{"compound": "a-SiO2 with an OH site density of 4.1 sites/nm²", "system": "H2 adsorbed on a full inhibitor layer of benzotriazole (bound by benzotriazole + OH* → C6H4N3* + H2O; 2.1 per nm²), in-plane cell area 1.45 nm²", "method": "rev-vdW-DF2//r²SCAN+rVV10", "remark": "r2SCAN+rVV10 missed its lab check on layers' densities and losses; one patch of a glass that a learned potential made; the slab has a lower form", "molecular adsorption energy (negative if bound) [eV]": -0.07}
{"compound": "a-Al2O3 with an OH site density of 7.2 sites/nm²", "system": "reaction O-H* + GeCl4 → O-GeCl3* + HCl, at a gas pressure of 10 Pa, in a 1.11 nm² simulation cell", "method": "transition-state theory on ωB97M-V//r²SCAN+rVV10", "remark": "r2SCAN+rVV10 missed its lab check on sticking probabilities; one patch of a glass that a learned potential made; the slab has a lower form", "log10 of the reverse rate constant in s⁻¹ (250 °C)": 8.8, "log10 of the reaction probability per collision (250 °C)": -0.1}
{"compound": "Sr-site-substituted SrTiO3 in the perovskite structure (1 Ba per 4 f.u.)", "system": "(001) film clamped to the lattice of SrRuO3, space group Pm", "method": "r²SCAN+rVV10", "remark": "not checked against measurements; for one orientation of the dopants", "largest displacement of O from its ideal site [Å]": 0.04}
{"compound": "gaseous MoCl4(NH2)", "method": "PBE0-D3(BJ)", "shortest Mo-Cl distance (centre to ligand) [Å]": 2.244, "longest Mo-Cl distance (centre to ligand) [Å]": 2.305, "Mo-N distance (centre to ligand) [Å]": 1.869, "intrinsic atomic orbital charge on the central Mo [e]": 1.30, "Bader charge on the central Mo [e]": 2.17}